First-principles data

The reaction In(CH3)2* → InCH3* + CH3* (decomposition of an adsorbed fragment; the group's CH3 moves to a surface Al atom that is three or more bonds from its site, and its In atom bonds to a surface N atom that is two bonds from its site) at two bonded surface atoms (Al-H and N-In(CH3)2) on otherwise clean AlN(10-10) (1.23 nm² cell) was studied in HSE06-D3(BJ)//r2SCAN+rVV10 (remark: r2SCAN+rVV10 missed its lab check on barriers; the saddle may be that of another motion), where its activation barrier equals 0.11 eV and its reverse barrier equals 0.38 eV.

Within HSE06-D3(BJ)//r2SCAN+rVV10 with a ωB97M-V cluster correction, the etch step (*Ge)(*Si)(*SiH)GeF + HF(g) + H2O(g) → (*Ge)(*Si)GeF2 + *SiH2 + H2O(g) (HF breaking the Ge-Si dimer bond, with H2O as the proton's relay) on Si0.5Ge0.5(100)-(2×1), with one H on each dimer atom (at the Ge that starts bonded to F at 1.77, Si at 2.40, Si at 2.46 and Ge at 2.44 Å, whose 2.46 Å bond breaks, 1.22 nm² cell) (remark: r2SCAN+rVV10 missed its lab check on barriers; one random arrangement of the alloy) is found to have an activation barrier (from the adsorbed state) of 1.64 eV, a transition-state energy (relative to the separated reactants) of 0.75 eV and a reverse barrier (from the adsorbed products) of 1.80 eV.

The etch step (*N)SiF3 + HF(g) + NH3(g) → *NH + NH3(g) + SiF4(g) (HF breaking the last Si-N back bond, with NH3 as the proton's relay; once the site has reacted with 2 HF) on β-Si₃N₄(0001) surface with 6.0 F atoms and 6.0 NH groups per nm² (supercell cross-section 1.50 nm²) was studied in rev-vdW-DF2//r2SCAN+rVV10 (remark: r2SCAN+rVV10 missed its lab check on barriers), where its activation barrier (from the adsorbed state) equals 1.05 eV, its transition-state energy (relative to the separated reactants) equals -0.21 eV, its reverse barrier (from the adsorbed products) equals 1.25 eV and its overall barrier (largest rise from any state to a later one, desorption included) equals 1.05 eV.

Within r2SCAN+rVV10, the reaction Hf-O + NH3 → Hf-NH2 + H-O of one molecule with one Hf-O bond in amorphous phase of Hf₂Si₂O₅N₂ (for one 2.02 Å Hf–O bond chosen for its low-energy transition state, attacked Hf coordinated by 6 O, leaving O by 2 Hf, Hf–O–Hf angle 104°) (remark: barely checked against measurements; a learned potential made the glass; other bonds change too; probably about 0.2 eV too low, to judge by coupled cluster on molecules; the search is unsure in glasses with a metal; includes the molecule's move from another atom, where it may react more easily) is found to have an activation barrier (from the molecule's lowest state beside the bond) of 0.34 eV.

Within HSE06-D3(BJ)//r2SCAN+rVV10, the etch step (*O)2(*S)SiF + H(g) → (*O)2SiHF + *S• (H• breaking the Si-S back bond, from the Si side; S in place of one of the site's O neighbours) on low-cristobalite SiO₂(101) carrying 4.9 single silanol (≡Si–OH) sites per nm² (supercell cross-section 1.63 nm²) (remark: this method missed its lab check on barriers; a lower path may exist; semilocal DFT tends to lower or remove radicals' barriers) is found to have an activation barrier (from the adsorbed state) of 0.45 eV, a transition-state energy (relative to the separated reactants) of 0.42 eV, a reverse barrier of 0.13 eV and an overall barrier (largest rise from any state to a later one) of 0.45 eV.

Within ωB97M-V//r2SCAN+rVV10, the reaction AlMe3 → AlMe2* + Me* (dissociative adsorption) on uncovered (101̄0) face of ZnO in the wurtzite structure (periodic surface cell, 1.34 nm²) (remark: r2SCAN+rVV10 missed its lab check on barriers) is found to have an activation barrier (from the adsorbed state) of 1.42 eV, a transition-state energy (relative to the separated reactants) of -1.07 eV, a reverse barrier of 0.10 eV and an overall barrier (largest rise from any state to a later one) of 1.42 eV.

Within r2SCAN+rVV10, the reaction NMe2* + H* → HNMe2 (ligand's removal by adsorbed hydrogen; following HNMe2 → NMe2* + H*) on bare Co(0001) (0.84 nm² cell) (remark: not checked against measurements) is found to have an activation barrier of 1.24 eV, a reverse barrier (from the adsorbed products) of 1.15 eV and an overall barrier (largest rise from any state to a later one, desorption included) of 1.31 eV.

The etch step F(g) → F (on the site's own Ge), with the surface's Ge-Ge parted (the first reaction of F• near the Ge-Ge chain bond of (*Ge)(*GeH)GeF2; once the site has reacted with 1 HF) on Ge(110) terminated with one H per outermost Ge atom (1.36 nm^2 surface supercell) was studied in r2SCAN+rVV10 (remark: this method missed its lab check on barriers; another bond may react more easily; no saddle was found; semilocal DFT tends to lower or remove radicals' barriers), where its activation barrier (from the start of the path) equals 0.00 eV.

Within HSE06-D3(BJ)//r2SCAN+rVV10, the reaction H* + H* → H2(g) (recombinative desorption) at two bonded surface atoms (Al-H and As-H) on otherwise clean GaAs(110) (1.35 nm² cell) (remark: r2SCAN+rVV10 missed its lab check on barriers; a higher saddle may lie on the way) is found to have an activation barrier of 1.31 eV and a reverse barrier (from the adsorbed products) of 1.10 eV.

The reaction O-H* + O-SnBr3* → (O)2SnBr2* + HBr (later ligand exchange; following O-H* + SnBr4 → O-SnBr3* + HBr; the grafted Sn is bonded to one O and one OH of the surface) on hydroxylated rutile SnO₂ (110) surface with terminal and bridging OH densities of 4.7 and 4.7 nm⁻² respectively (periodic surface cell, 1.29 nm²) was studied in RPBE//r2SCAN+rVV10 (remark: r2SCAN+rVV10 missed its lab check on barriers; sensitive to the slab's thickness), where its activation barrier equals 1.10 eV, its reverse barrier (from the adsorbed products) equals 0.03 eV and its overall barrier (largest rise from any state to a later one, desorption included) equals 1.10 eV.

Within HSE06-D3(BJ)//r2SCAN+rVV10, the reaction O-H* + BMe3 → O-BMe2* + CH4 (first ligand exchange) on hydroxylated α-Al₂O₃(0001) surface bearing 15.3 bridging OH per nm² (slab area 1.37 nm² per cell) (remark: r2SCAN+rVV10 missed its lab check on barriers) is found to have an activation barrier (from the adsorbed state) of 1.32 eV, a transition-state energy (relative to the separated reactants) of 0.77 eV, a reverse barrier (from the adsorbed products) of 2.27 eV and an overall barrier (largest rise from any state to a later one, desorption included) of 1.32 eV.

The ligand transfer O* + Hacnac → O-H* + acnac* (acnac = 4-iminopent-2-en-2-olate), which hands acnac to a top Ti atom (originally bonded to 5 O) on bare rutile-phase TiO₂(110) slab (1.15 nm^2 surface supercell) was studied in RPBE//r2SCAN+rVV10 (remark: not checked against measurements; sensitive to the slab's thickness), where its activation barrier (from the adsorbed state) equals 0.68 eV, its transition-state energy (relative to the separated reactants) equals 0.57 eV and its reverse barrier equals 0.26 eV.

Within RPBE//r2SCAN+rVV10, the ligand transfer Cl* + HBr → Br* + HCl, which hands Br to a top Hf atom (originally bonded to 4 O and 3 Cl) on Cl-terminated (1̄11) surface of monoclinic HfO₂ with 9.2 Cl atoms per nm² (1.31 nm^2 surface supercell) (remark: r2SCAN+rVV10 missed its lab check on barriers; a lower path may exist; includes the strain of a crowded layer) is found to have an activation barrier (from the adsorbed state) of 1.58 eV, a transition-state energy (relative to the separated reactants) of 1.62 eV and an overall barrier (largest rise from any state to a later one, desorption included) of 1.62 eV.

The etch step (*Si)2(*SiH)SnH + H2O2(g) → (*Si)(*SiH)SnH(OH) + *Si(OH) (H2O2 breaking the Sn-Si back bond; Sn in place of the reacting Si atom) on silicon (100) surface in the 2×1 reconstruction with one hydrogen atom at each end of every dimer (supercell cross-section 1.18 nm²) was studied in RPBE//r2SCAN+rVV10 (remark: r2SCAN+rVV10 missed its lab check on barriers; a lower path may exist; its electronic state is in doubt; the saddle may be that of another motion), where its activation barrier (from the adsorbed state) equals 1.10 eV, its transition-state energy (relative to the separated reactants) equals 1.22 eV, its reverse barrier equals 4.18 eV and its overall barrier (largest rise from any state to a later one) equals 1.22 eV.

Within rev-vdW-DF2//r2SCAN+rVV10, the reaction O-Ti(OiPr)3* + H2O → O-Ti(OH)(OiPr)2* + iPrOH (co-reactant's ligand exchange; following O-H* + Ti(OiPr)4 → O-Ti(OiPr)3* + iPrOH; the grafted Ti is bonded to two O of the surface) on hydroxylated m-ZrO₂(1̄11) with 4.5 bridging OH per nm² (slab area 1.33 nm² per cell) (remark: r2SCAN+rVV10 missed its lab check on barriers) is found to have an activation barrier (from the adsorbed state) of 0.80 eV, a transition-state energy (relative to the separated reactants) of 0.25 eV, a reverse barrier (from the adsorbed products) of 0.05 eV and an overall barrier (largest rise from any state to a later one, desorption included) of 0.84 eV.

The reaction Si-O + HCl → Si-Cl + H-O of one molecule with one Si-O bond in amorphous phase of Al₂SiO₅ (at the bond with the lowest TS energy found) was studied in PBE0-D3(BJ) on r2SCAN+rVV10 geometries (remark: barely checked against measurements; a learned potential made the glass; probably about 0.2 eV too low, to judge by coupled cluster on molecules; the search is unsure in glasses with a metal; the molecule may have easier ways to react; the attacked bond doesn't fully break), where its activation barrier (from the molecule's lowest state beside the bond) equals 0.59 eV.